We ran r2SCAN meta-GGA on Cu2ZnSiTe2S2 (space group C2) (remark: signs depend on the cell's orientation) and found that its linear electrooptic coefficient r32 (electronic only) is 1.63 pm/V, its linear electrooptic coefficient r63 (electronic only) is 1.64 pm/V, its linear electrooptic coefficient r52 (electronic only) is 1.65 pm/V, its linear electrooptic coefficient r43 (electronic only) is 1.73 pm/V, its linear electrooptic coefficient r41 (electronic only) is 1.81 pm/V and its linear electrooptic coefficient r22 (electronic only) is 1.01 pm/V.

We ran r²SCAN and r²SCAN+rVV10 on TeSe (space group P1) (remark: signs depend on the cell's orientation) and found that its linear electrooptic coefficient r11 (electronic only) is -7.89 pm/V, its linear electrooptic coefficient r62 (electronic only) is 6.09 pm/V, its linear electrooptic coefficient r21 (electronic only) is 5.84 pm/V, its linear electrooptic coefficient r22 (electronic only) is 0.86 pm/V, its linear electrooptic coefficient r63 (electronic only) is -1.05 pm/V and its linear electrooptic coefficient r23 (electronic only) is -0.04 pm/V.

When ZrOSe (space group P213) is calculated with r2SCAN meta-GGA (remark: signs depend on the cell's orientation), the linear electrooptic coefficient r41 (electronic only) is -2.20 pm/V.

We ran r2SCAN meta-GGA on FeGe4P4 (space group P1) (remark: signs depend on the cell's orientation) and found that its linear electrooptic coefficient r22 (electronic only) is 1.94 pm/V, its linear electrooptic coefficient r11 (electronic only) is 1.11 pm/V, its linear electrooptic coefficient r33 (electronic only) is 0.82 pm/V, its linear electrooptic coefficient r12 (electronic only) is 0.62 pm/V, its linear electrooptic coefficient r32 (electronic only) is 0.48 pm/V and its linear electrooptic coefficient r61 (electronic only) is 0.61 pm/V.